Crystal & Space group & Method & Result \\
\hline
InRhHf & #63 & r²SCAN & ε$_{1}$ at 633 nm -0.26; Im(ε) at 633 nm 21 \\
Ir$_{5}$Sr$_{2}$B$_{4}$ & #69 & r²SCAN & electronic DOS at the Fermi energy 0.37 per eV per atom \\